DFT results

r²SCAN on HSE06 geometries run on baddeleyite-type HfO₂, tin substituting for hafnium neighboring silicon substituting for hafnium, charge +1, spin 1/2, about C1 symmetry, nucleus: Hf with 7 O at 2.04 to 2.21 Å, 2.18 Å from the atom with the most spin finished: local spin population from Voronoi analysis = -0.010 electrons
r²SCAN on HSE06 geometries run on 4H-SiC, titanium substituting for silicon neighboring scandium substituting for silicon, 4H polytype, charge 0, spin 1/2, on the quasi-cubic site of Si and the quasi-cubic site of Si, about C1 symmetry, nucleus: C with 4 Si at 1.87 to 1.90 Å, 2.8 Å from the atom with the most spin, the higher in isotropic coupling's size of 2 such finished: local spin population from Voronoi analysis = 0.073 electrons
DD-PBE0 on HSE06 geometries run on c-Si, substitutional selenium atom neighboring a substitutional boron atom, charge 0, spin 1/2, about Cs symmetry, nucleus: Si with 4 Si at 2.36 to 2.37 Å, 8.09 Å from the atom with the most spin (remark: probably depends on the cell's size) finished: local spin population from Voronoi analysis = 0.005 electrons